1. 3C-SiC in F-43m, interstitial Al, charge +3, no free-carrier scattering, 1e20 defects/cm³: HSE06 (partly with r2SCAN force constants) + T-matrix and Boltzmann transport (remark: the same calculation in r2SCAN missed its lab check on dopants that give free carriers; the defect's scattering is probably a little low) mean phonon-defect scattering rate from the force-constant change alone (2 THz) 0.066 ns⁻¹, mean phonon-defect scattering rate from the force-constant change alone (3 THz) 0.40 ns⁻¹, mean phonon-defect scattering rate from the force-constant change alone (4 THz) 1.5 ns⁻¹, mean phonon-defect scattering rate from the force-constant change alone (6 THz) 10 ns⁻¹, mean phonon-defect scattering rate from the force-constant change alone (8 THz) 71 ns⁻¹, mean phonon-defect scattering rate from the force-constant change alone (12 THz) 190 ns⁻¹
2. zincblende GeSi in F-43m, no. 216, substitutional magnesium on the germanium site (Mg_Ge), ordered cell, defect charge -2, defect density 1e20 cm⁻³, scattering by free carriers not included: PBEsol (partly with r2SCAN force constants) + T-matrix and Boltzmann transport (remark: the same calculation in r2SCAN missed its lab check on dopants that give free carriers; the change in the bonds probably reaches beyond the atoms calculated; the real, disordered material conducts heat much less well) mean phonon-defect scattering rate from the force-constant change alone (0.5 THz) 0.047 ns⁻¹, mean phonon-defect scattering rate from the force-constant change alone (1 THz) 0.87 ns⁻¹, mean phonon-defect scattering rate from the force-constant change alone (1.5 THz) 9.7 ns⁻¹, mean phonon-defect scattering rate from the force-constant change alone (2 THz) 160 ns⁻¹, mean phonon-defect scattering rate from the force-constant change alone (3 THz) 86 ns⁻¹, mean phonon-defect scattering rate from the force-constant change alone (4 THz) 74 ns⁻¹
3. wurtzite GaN in P63mc, Y on Ga's site, neutral, 1e20 defects/cm³: PBEsol (partly with r2SCAN force constants) + T-matrix and Boltzmann transport (remark: the same calculation in r2SCAN missed its lab check; from a small supercell, whose images affect the defect strongly) mean phonon-defect scattering rate from the force-constant change alone (1 THz) 0.18 ns⁻¹, mean phonon-defect scattering rate from the force-constant change alone (1.5 THz) 1.0 ns⁻¹, mean phonon-defect scattering rate from the force-constant change alone (2 THz) 4.0 ns⁻¹, mean phonon-defect scattering rate from the force-constant change alone (3 THz) 55 ns⁻¹, mean phonon-defect scattering rate from the force-constant change alone (4 THz) 73 ns⁻¹, mean phonon-defect scattering rate from the force-constant change alone (6 THz) 18 ns⁻¹
4. diamond cubic silicon, aluminum interstitial defect (Al_i), q = +1, defect density 1×10²⁰ cm⁻³, without phonon-carrier scattering: PBEsol (partly with r2SCAN force constants) + T-matrix and Boltzmann transport (remark: the same calculation in r2SCAN missed its lab check on dopants that give free carriers; from a small supercell, whose images affect the defect strongly) mean phonon-defect scattering rate from the force-constant change alone (1 THz) 0.025 ns⁻¹, mean phonon-defect scattering rate from the force-constant change alone (1.5 THz) 0.13 ns⁻¹, mean phonon-defect scattering rate from the force-constant change alone (2 THz) 0.55 ns⁻¹, mean phonon-defect scattering rate from the force-constant change alone (3 THz) 20 ns⁻¹, mean phonon-defect scattering rate from the force-constant change alone (4 THz) 50 ns⁻¹, mean phonon-defect scattering rate from the force-constant change alone (6 THz) 53 ns⁻¹
5. zincblende aluminum antimonide, substitutional nitrogen on the antimony site (N_Sb), N_defect = 1E+20 cm-3, zero defect charge: HSE06 (partly with r2SCAN force constants) + T-matrix and Boltzmann transport (remark: the same calculation in r2SCAN missed its lab check) mean phonon-defect scattering rate from the force-constant change alone (0.5 THz) 0.011 ns⁻¹, mean phonon-defect scattering rate from the force-constant change alone (1 THz) 0.44 ns⁻¹, mean phonon-defect scattering rate from the force-constant change alone (1.5 THz) 5.7 ns⁻¹, mean phonon-defect scattering rate from the force-constant change alone (2 THz) 33 ns⁻¹, mean phonon-defect scattering rate from the force-constant change alone (3 THz) 120 ns⁻¹
6. corundum (aluminum oxide), carbon interstitial defect (C_i), q = +4, defect density 1×10²⁰ cm⁻³, without phonon-carrier scattering: r2SCAN + T-matrix and Boltzmann transport (remark: this method missed its lab check on dopants that give free carriers; the defect's scattering is probably a little low) mean phonon-defect scattering rate from the force-constant change alone (2 THz) 1.4 ns⁻¹, mean phonon-defect scattering rate from the force-constant change alone (3 THz) 6.5 ns⁻¹, mean phonon-defect scattering rate from the force-constant change alone (4 THz) 24 ns⁻¹, mean phonon-defect scattering rate from the force-constant change alone (6 THz) 260 ns⁻¹, mean phonon-defect scattering rate from the force-constant change alone (8 THz) 290 ns⁻¹, mean phonon-defect scattering rate from the force-constant change alone (12 THz) 300 ns⁻¹
7. c-boron phosphide, carbon interstitial defect (C_i), net charge +1, 1 unpaired e⁻, 1E20 defects/cc, free-carrier scattering omitted: PBEsol (partly with r2SCAN force constants) + T-matrix and Boltzmann transport (remark: the same calculation in r2SCAN missed its lab check on dopants that give free carriers; leaves out scattering by the defect's spin or reorientation; from a small supercell, whose images affect the defect strongly) mean phonon-defect scattering rate from the force-constant change alone (1.5 THz) 0.20 ns⁻¹, mean phonon-defect scattering rate from the force-constant change alone (2 THz) 0.69 ns⁻¹, mean phonon-defect scattering rate from the force-constant change alone (3 THz) 4.9 ns⁻¹, mean phonon-defect scattering rate from the force-constant change alone (4 THz) 27 ns⁻¹, mean phonon-defect scattering rate from the force-constant change alone (6 THz) 140 ns⁻¹, mean phonon-defect scattering rate from the force-constant change alone (8 THz) 83 ns⁻¹
8. wurtzite ZnO in P63mc, Y on Zn's site, charge +1, no free-carrier scattering, 1e20 defects/cm³: PBEsol (partly with r2SCAN force constants) + T-matrix and Boltzmann transport (remark: the same calculation in r2SCAN missed its lab check on dopants that give free carriers; the defect's scattering is probably a little low; the longest shear waves are probably too slow) mean phonon-defect scattering rate from the force-constant change alone (0.5 THz) 0.32 ns⁻¹, mean phonon-defect scattering rate from the force-constant change alone (1 THz) 4.6 ns⁻¹
9. rutile stannic oxide in P42/mnm, no. 136, substitutional platinum on the tin site (Pt_Sn), N_defect = 1E+20 cm-3, zero defect charge: PBEsol (partly with r2SCAN force constants) + T-matrix and Boltzmann transport (remark: the same calculation in r2SCAN missed its lab check) mean phonon-defect scattering rate from the force-constant change alone (1.5 THz) 0.37 ns⁻¹, mean phonon-defect scattering rate from the force-constant change alone (2 THz) 1.3 ns⁻¹, mean phonon-defect scattering rate from the force-constant change alone (3 THz) 18 ns⁻¹, mean phonon-defect scattering rate from the force-constant change alone (4 THz) 41 ns⁻¹, mean phonon-defect scattering rate from the force-constant change alone (6 THz) 48 ns⁻¹, mean phonon-defect scattering rate from the force-constant change alone (8 THz) 58 ns⁻¹
10. zincblende gallium(III) phosphide in F-43m, no. 216, zinc interstitial defect (Zn_i), q = +2, defect density 1×10²⁰ cm⁻³, without phonon-carrier scattering: r2SCAN + T-matrix and Boltzmann transport (remark: this method missed its lab check on dopants that give free carriers; the defect's scattering is probably a little low) mean phonon-defect scattering rate from the force-constant change alone (0.5 THz) 0.0029 ns⁻¹, mean phonon-defect scattering rate from the force-constant change alone (1 THz) 0.063 ns⁻¹, mean phonon-defect scattering rate from the force-constant change alone (1.5 THz) 0.58 ns⁻¹, mean phonon-defect scattering rate from the force-constant change alone (2 THz) 4.8 ns⁻¹, mean phonon-defect scattering rate from the force-constant change alone (3 THz) 53 ns⁻¹
11. wurtzite aluminum nitride, substitutional vanadium on the aluminum site, neutral charge state, spin moment 2 μ_B, defect density 1×10²⁰ cm⁻³: PBEsol (partly with r2SCAN force constants) + T-matrix and Boltzmann transport (remark: the same calculation in r2SCAN missed its lab check; leaves out scattering by the defect's spin or reorientation) mean phonon-defect scattering rate from the force-constant change alone (2 THz) 0.31 ns⁻¹, mean phonon-defect scattering rate from the force-constant change alone (3 THz) 1.9 ns⁻¹, mean phonon-defect scattering rate from the force-constant change alone (4 THz) 11 ns⁻¹, mean phonon-defect scattering rate from the force-constant change alone (6 THz) 60 ns⁻¹, mean phonon-defect scattering rate from the force-constant change alone (8 THz) 47 ns⁻¹, mean phonon-defect scattering rate from the force-constant change alone (12 THz) 23 ns⁻¹
12. zinc-blende GaAs in F-43m, C on As's site, charge -1, no free-carrier scattering, 1e20 defects/cm³: PBEsol (partly with r2SCAN force constants) + T-matrix and Boltzmann transport (remark: the same calculation in r2SCAN missed its lab check on dopants that give free carriers; the defect's scattering is probably a little low) mean phonon-defect scattering rate from the force-constant change alone (0.5 THz) 0.0052 ns⁻¹, mean phonon-defect scattering rate from the force-constant change alone (1 THz) 0.16 ns⁻¹, mean phonon-defect scattering rate from the force-constant change alone (1.5 THz) 2.3 ns⁻¹, mean phonon-defect scattering rate from the force-constant change alone (2 THz) 19 ns⁻¹, mean phonon-defect scattering rate from the force-constant change alone (3 THz) 72 ns⁻¹, mean phonon-defect scattering rate from the force-constant change alone (4 THz) 4.9 ns⁻¹
13. zinc-blende InAs in F-43m, Sn on In's site, charge +1, no free-carrier scattering, 1e20 defects/cm³: r2SCAN + T-matrix and Boltzmann transport (remark: this method missed its lab check on dopants that give free carriers; the defect's scattering is probably a little low; the host's gap nearly or wholly closes in this functional) mean phonon-defect scattering rate from the force-constant change alone (0.5 THz) 0.0062 ns⁻¹, mean phonon-defect scattering rate from the force-constant change alone (1 THz) 0.21 ns⁻¹, mean phonon-defect scattering rate from the force-constant change alone (1.5 THz) 9.2 ns⁻¹, mean phonon-defect scattering rate from the force-constant change alone (2 THz) 13 ns⁻¹
14. monoclinic gallium(III) oxide, substitutional arsenic on the gallium site (As_Ga), 1×10²⁰ defects per cm³ on octahedral gallium sites, each of charge +2, ignoring scattering by free electrons and holes: PBEsol (partly with r2SCAN force constants) + T-matrix and Boltzmann transport (remark: the same calculation in r2SCAN missed its lab check on dopants that give free carriers; the defect's scattering is probably a little low; the longest shear waves are probably too slow) mean phonon-defect scattering rate from the force-constant change alone (1 THz) 0.13 ns⁻¹
15. C in Fd-3m, Ru on C's site, neutral, 1e20 defects/cm³: PBEsol (partly with r2SCAN force constants) + T-matrix and Boltzmann transport (remark: the same calculation in r2SCAN missed its lab check; from a small supercell, whose images affect the defect strongly) mean phonon-defect scattering rate from the force-constant change alone (4 THz) 0.16 ns⁻¹, mean phonon-defect scattering rate from the force-constant change alone (6 THz) 0.85 ns⁻¹, mean phonon-defect scattering rate from the force-constant change alone (8 THz) 3.0 ns⁻¹, mean phonon-defect scattering rate from the force-constant change alone (12 THz) 50 ns⁻¹, mean phonon-defect scattering rate from the force-constant change alone (16 THz) 150 ns⁻¹, mean phonon-defect scattering rate from the force-constant change alone (24 THz) 88 ns⁻¹
16. zinc-blende AlP in F-43m, Co on Al's site, charge -1, 3 unpaired electrons, no free-carrier scattering, 1e20 defects/cm³: HSE06 (partly with r2SCAN force constants) + T-matrix and Boltzmann transport (remark: the same calculation in r2SCAN missed its lab check on dopants that give free carriers; the defect's scattering is probably a little low; leaves out scattering by the defect's spin or reorientation) mean phonon-defect scattering rate from the force-constant change alone (1 THz) 0.029 ns⁻¹, mean phonon-defect scattering rate from the force-constant change alone (1.5 THz) 0.15 ns⁻¹, mean phonon-defect scattering rate from the force-constant change alone (2 THz) 0.50 ns⁻¹, mean phonon-defect scattering rate from the force-constant change alone (3 THz) 3.1 ns⁻¹, mean phonon-defect scattering rate from the force-constant change alone (4 THz) 9.8 ns⁻¹, mean phonon-defect scattering rate from the force-constant change alone (6 THz) 17 ns⁻¹
17. BN in F-43m, interstitial Cu, charge -1, no free-carrier scattering, 1e20 defects/cm³: PBEsol (partly with r2SCAN force constants) + T-matrix and Boltzmann transport (remark: the same calculation in r2SCAN missed its lab check on dopants that give free carriers; the defect's scattering is probably a little low; from a small supercell, whose images affect the defect strongly) mean phonon-defect scattering rate from the force-constant change alone (3 THz) 0.52 ns⁻¹, mean phonon-defect scattering rate from the force-constant change alone (4 THz) 1.9 ns⁻¹, mean phonon-defect scattering rate from the force-constant change alone (6 THz) 15 ns⁻¹, mean phonon-defect scattering rate from the force-constant change alone (8 THz) 150 ns⁻¹, mean phonon-defect scattering rate from the force-constant change alone (12 THz) 210 ns⁻¹, mean phonon-defect scattering rate from the force-constant change alone (16 THz) 190 ns⁻¹
18. β-silicon nitride, substitutional carbon on the silicon site (C_Si), N_defect = 1E+20 cm-3, zero defect charge: HSE06 (partly with r2SCAN force constants) + T-matrix and Boltzmann transport (remark: the same calculation in r2SCAN missed its lab check; this method makes the pure crystal's conductivity far too high) mean phonon-defect scattering rate from the force-constant change alone (2 THz) 0.11 ns⁻¹, mean phonon-defect scattering rate from the force-constant change alone (3 THz) 1.0 ns⁻¹, mean phonon-defect scattering rate from the force-constant change alone (4 THz) 1.9 ns⁻¹, mean phonon-defect scattering rate from the force-constant change alone (6 THz) 9.3 ns⁻¹, mean phonon-defect scattering rate from the force-constant change alone (8 THz) 34 ns⁻¹, mean phonon-defect scattering rate from the force-constant change alone (12 THz) 65 ns⁻¹
19. ZnInGaO4 in R3m, Sb on Ga's site, ordered model, charge +2, no free-carrier scattering, 1e20 defects/cm³: r2SCAN + T-matrix and Boltzmann transport (remark: this method missed its lab check on dopants that give free carriers; the defect's scattering is probably a little low; the real, disordered material conducts heat much less well) mean phonon-defect scattering rate from the force-constant change alone (0.5 THz) 0.0084 ns⁻¹, mean phonon-defect scattering rate from the force-constant change alone (1 THz) 0.12 ns⁻¹, mean phonon-defect scattering rate from the force-constant change alone (1.5 THz) 0.61 ns⁻¹, mean phonon-defect scattering rate from the force-constant change alone (2 THz) 2.0 ns⁻¹, mean phonon-defect scattering rate from the force-constant change alone (3 THz) 34 ns⁻¹, mean phonon-defect scattering rate from the force-constant change alone (4 THz) 38 ns⁻¹
20. cubic indium(III) oxide, substitutional tantalum on the indium site (Ta_In), indium site of C2 point symmetry, charge q = +2, scattering from mobile carriers omitted, [defect] = 1 × 10²⁶ m⁻³: HSE06 (partly with r2SCAN force constants) + T-matrix and Boltzmann transport (remark: the same calculation in r2SCAN missed its lab check on dopants that give free carriers; the defect's scattering is probably a little low) mean phonon-defect scattering rate from the force-constant change alone (0.5 THz) 0.017 ns⁻¹, mean phonon-defect scattering rate from the force-constant change alone (1 THz) 0.28 ns⁻¹, mean phonon-defect scattering rate from the force-constant change alone (1.5 THz) 1.5 ns⁻¹, mean phonon-defect scattering rate from the force-constant change alone (2 THz) 5.3 ns⁻¹, mean phonon-defect scattering rate from the force-constant change alone (3 THz) 47 ns⁻¹, mean phonon-defect scattering rate from the force-constant change alone (4 THz) 55 ns⁻¹
21. rocksalt magnesia, aluminum interstitial defect (Al_i), q = +3, defect density 1×10²⁰ cm⁻³, without phonon-carrier scattering: HSE06 (partly with r2SCAN force constants) + T-matrix and Boltzmann transport (remark: the same calculation in r2SCAN missed its lab check on dopants that give free carriers; the defect's scattering is probably a little low) mean phonon-defect scattering rate from the force-constant change alone (2 THz) 94 ns⁻¹, mean phonon-defect scattering rate from the force-constant change alone (3 THz) 400 ns⁻¹, mean phonon-defect scattering rate from the force-constant change alone (4 THz) 430 ns⁻¹, mean phonon-defect scattering rate from the force-constant change alone (6 THz) 280 ns⁻¹, mean phonon-defect scattering rate from the force-constant change alone (8 THz) 270 ns⁻¹, mean phonon-defect scattering rate from the force-constant change alone (12 THz) 340 ns⁻¹
22. wurtzite beryllia, substitutional antimony on the beryllium site (Sb_Be), q = +1, defect density 1×10²⁰ cm⁻³, without phonon-carrier scattering: HSE06 (partly with r2SCAN force constants) + T-matrix and Boltzmann transport (remark: the same calculation in r2SCAN missed its lab check on dopants that give free carriers; the defect's scattering is probably a little low) mean phonon-defect scattering rate from the force-constant change alone (3 THz) 390 ns⁻¹, mean phonon-defect scattering rate from the force-constant change alone (4 THz) 330 ns⁻¹, mean phonon-defect scattering rate from the force-constant change alone (6 THz) 150 ns⁻¹, mean phonon-defect scattering rate from the force-constant change alone (8 THz) 100 ns⁻¹, mean phonon-defect scattering rate from the force-constant change alone (12 THz) 130 ns⁻¹, mean phonon-defect scattering rate from the force-constant change alone (16 THz) 150 ns⁻¹
23. zincblende aluminum arsenide in F-43m, no. 216, substitutional lanthanum on the aluminum site (La_Al), N_defect = 1E+20 cm-3, zero defect charge: PBEsol (partly with r2SCAN force constants) + T-matrix and Boltzmann transport (remark: the same calculation in r2SCAN missed its lab check; from a small supercell, whose images affect the defect strongly) mean phonon-defect scattering rate from the force-constant change alone (0.5 THz) 0.60 ns⁻¹, mean phonon-defect scattering rate from the force-constant change alone (1 THz) 110 ns⁻¹, mean phonon-defect scattering rate from the force-constant change alone (1.5 THz) 57 ns⁻¹, mean phonon-defect scattering rate from the force-constant change alone (2 THz) 81 ns⁻¹, mean phonon-defect scattering rate from the force-constant change alone (3 THz) 71 ns⁻¹, mean phonon-defect scattering rate from the force-constant change alone (4 THz) 52 ns⁻¹
24. monoclinic hafnia in P21/c, no. 14, substitutional tungsten on the hafnium site (W_Hf), q = +2, defect density 1×10²⁰ cm⁻³, without phonon-carrier scattering: PBEsol (partly with r2SCAN force constants) + T-matrix and Boltzmann transport (remark: the same calculation in r2SCAN missed its lab check on dopants that give free carriers; the defect's scattering is probably a little low; the change in the bonds probably reaches beyond the atoms calculated; the host's anharmonic force constants fit less well than usual) mean phonon-defect scattering rate from the force-constant change alone (1.5 THz) 0.87 ns⁻¹, mean phonon-defect scattering rate from the force-constant change alone (2 THz) 3.4 ns⁻¹, mean phonon-defect scattering rate from the force-constant change alone (3 THz) 21 ns⁻¹, mean phonon-defect scattering rate from the force-constant change alone (4 THz) 36 ns⁻¹, mean phonon-defect scattering rate from the force-constant change alone (6 THz) 51 ns⁻¹, mean phonon-defect scattering rate from the force-constant change alone (8 THz) 73 ns⁻¹